{"compound": "TaVNi6", "space_group": "No. 25", "method": "r2SCAN meta-GGA", "volume per atom [Å³ per atom]": 11.5}
{"compound": "ZrAuGe2", "space_group": "No. 129", "system": "Si(Ge) (next to 4 Ge and 4 Zr), substituted fraction x = 1/16", "method": "AM05", "remark": "doubtful: it includes the strain energy of another functional's geometry", "substitution energy E_sub [eV]": 0.03}
{"compound": "ordered Ba2SiSe0.5S3.5", "space_group": "No. 1", "method": "HSE06 hybrid DFT", "calculated band gap [eV]": 3.86}
{"compound": "Na2MnBr2Cl2", "space_group": "No. 25", "method": "SCAN", "remark": "doubtful: it includes the strain energy of another functional's geometry", "E_f [eV/atom]": -1.76}
{"compound": "PuSb2", "space_group": "No. 64", "system": "(110) surface plane, 8.6 Å thick", "method": "DFT (PBEsol)", "WF [eV]": 3.77}
{"compound": "NbV4Ru", "space_group": "Amm2", "method": "DFT (PBEsol)", "optical reflectivity at a wavelength of 589 nm [%]": 59.18, "real refractive index (589 nm)": 3.210, "imaginary part of the refractive index at 589 nm": 3.705, "real refractive index (193 nm)": 0.908, "imaginary part of the refractive index at 193 nm": 2.455}
{"compound": "SbSeO", "space_group": "No. 5", "system": "two-dimensional structure, 3L", "method": "r2SCAN+D3(BJ)", "IP [eV]": 5.28}
{"compound": "BiSe2", "space_group": "No. 12", "system": "two-dimensional structure, 2L", "method": "DFT-LDA", "conduction band minimum below the vacuum level [eV]": 4.27}
{"compound": "TiSnPt2Se8", "space_group": "P-1", "system": "Sb substituting for Se (site 4 of 4), 1 in 16", "method": "HSE06 hybrid DFT", "remark": "doubtful: it includes the strain energy of another functional's geometry", "substitution energy E_sub [eV]": 1.58}
{"compound": "HfAu2In", "space_group": "No. 225", "system": "Zn(In), substituted fraction x = 1/8", "method": "r2SCAN meta-GGA", "remark": "doubtful", "substitution energy E_sub [eV]": -0.32}
{"compound": "FeAuZn", "space_group": "P4/nmm", "method": "SevenNet-l3i5 (machine-learned potential)", "remark": "doubtful: it relaxed to a cell whose proportions differ from the given one's by over 8%", "volume per atom [Å³ per atom]": 14.4}
{"compound": "BaCaZnNSb", "space_group": "No. 11", "method": "MACE-MPA-0 (machine-learned potential)", "B_0 [GPa]": 41}
{"compound": "Sc2Mn2CSi2", "space_group": "No. 139", "method": "BEEF-vdW", "electronic DOS in a window of about ±0.4 eV centered on the Fermi energy [states/eV per atom]": 0.798, "spin polarization near the Fermi level [%]": -1.31, "largest local magnetic moment (spin contribution) [μB]": 0.705}
{"compound": "Ti4Bi3Sb", "space_group": "No. 146", "method": "MS2", "remark": "doubtful: it includes the strain energy of another functional's geometry", "TiBi–TiSb mixing energy (P213 endmembers as reference) [meV atom⁻¹]": 4.515}
{"compound": "Y3PdZn3Si2", "space_group": "No. 189", "method": "HLE17", "electronic DOS in a window of about ±0.2 eV centered on the Fermi energy [states/eV per atom]": 0.431}
{"compound": "TiZr8", "space_group": "No. 191", "method": "AM05", "volume per atom [Å³ per atom]": 21.7}